[rev-vdW-DF2 on r²SCAN+rVV10 geometries] ordinary-density a-SiO2 constructed with a bond-switching algorithm, reaction Si-O + HF → Si-F + H-O of one molecule with one Si-O bond, at one 1.64 Å bond picked for a low product, with the attacked Si bonded to 4 O, and the leaving O to 2 Si at an angle of 143° to the bond (remark: not checked against measurements; the glass is a bond-switching model): pre-reaction complex (PRC) formation energy from the free gas molecule and the empty glass host = -0.33 eV
[r²SCAN on r²SCAN+rVV10 geometries] non-crystalline SiBCN with 8 atom % H (represented by Si28B24N54C8H10), reaction Si-N + H2 → Si-H + H-N of one molecule with one Si-N bond, at one 1.77 Å bond picked as typical, with the attacked Si bonded to 4 N, and the leaving N to 1 B and 2 Si at angles of 110° and 130° to the bond (remark: not checked against measurements; the glass is a bond-switching model; this glass's gap and easiest reactions may be those of defects): pre-reaction complex (PRC) formation energy from the free gas molecule and the empty glass host = -0.06 eV
[rev-vdW-DF2 on r²SCAN+rVV10 geometries] HfSiO4 in the amorphous state, reaction Si-O + H2 → Si-H + H-O of one molecule with one Si-O bond, at one 1.6 Å bond picked for a low product, with the attacked Si bonded to 4 O, and the leaving O to 2 Si at an angle of 130° to the bond (remark: not checked against measurements; a learned potential made the glass; the search is unsure in glasses with a metal): pre-reaction complex (PRC) formation energy from the free gas molecule and the empty glass host = 0.00 eV
[r²SCAN on r²SCAN+rVV10 geometries] non-crystalline SiOCN with 11 atom % H (represented by Si40O40N18C10H14), reaction Si-O + HF → Si-F + H-O of one molecule with one Si-O bond, at one 1.63 Å bond picked for a low transition state, with the attacked Si bonded to 4 O, and the leaving O to 2 Si at an angle of 144° to the bond (remark: not checked against measurements; the glass is a bond-switching model): pre-reaction complex (PRC) formation energy from the free gas molecule and the empty glass host = -0.45 eV
[r²SCAN+rVV10] porous OSG low-k dielectric (SiCOH) with Si:CH3 = 3:2 (represented by Si27C18O45H54), reaction Si-O + HF → Si-F + H-O of one molecule with one Si-O bond, at one 1.63 Å bond picked as typical, with the attacked Si bonded to 3 O and 1 C, and the leaving O to 2 Si at an angle of 133° to the bond (remark: not checked against measurements; the glass is a bond-switching model): pre-reaction complex (PRC) formation energy from the free gas molecule and the empty glass host = -0.46 eV
[r²SCAN+rVV10] MgSiO3 in the amorphous state, reaction Si-O + HF → Si-F + H-O of one molecule with one Si-O bond, at one 1.62 Å bond picked as typical, with the attacked Si bonded to 4 O, and the leaving O to 1 Si and 2 Mg at angles of 98° and 130° to the bond (remark: not checked against measurements; a learned potential made the glass; other bonds change too; the search is unsure in glasses with a metal): pre-reaction complex (PRC) formation energy from the free gas molecule and the empty glass host = -1.20 eV
[PBE0-D3(BJ) on r²SCAN+rVV10 geometries] amorphous SiC:H with a hydrogen content of 42 at.% (simulation cell Si40C44H60), reaction Si-CH3 + HF → Si-F + CH4 of one molecule with one Si-CH3 bond, at one 1.85 Å bond picked for a low transition state, with the attacked Si bonded to 4 C, and the leaving C to 3 H and 1 Si at angles of 105°, 111° and 116° to the bond (remark: not checked against measurements; the glass is a bond-switching model): pre-reaction complex (PRC) formation energy from the free gas molecule and the empty glass host = -0.37 eV
[rev-vdW-DF2 on r²SCAN+rVV10 geometries] amorphous Si44O66 cell representing SiOₓ at x = 1.5, reaction Si-O + HF → Si-F + H-O of one molecule with one Si-O bond, at one 1.65 Å bond picked for a low transition state, with the attacked Si bonded to 3 O and 1 Si, and the leaving O to 2 Si at an angle of 136° to the bond (remark: not checked against measurements; the glass is a bond-switching model): pre-reaction complex (PRC) formation energy from the free gas molecule and the empty glass host = -0.34 eV